DFT results

| Crystal | Functional | Remark | Thermochemical threshold energy at 0 K [eV] |
|---|---|---|---|
| dissociative electron attachment to gas-phase Hf(NH$_{2}$)$_{2}$ forming NH$_{2}$⁻ and Hf(NH$_{2}$) | CCSD(T)//ωB97X-D3(BJ) | not checked against measurements; the spin-orbit correction may lower a closed shell slightly too much | 3.75 |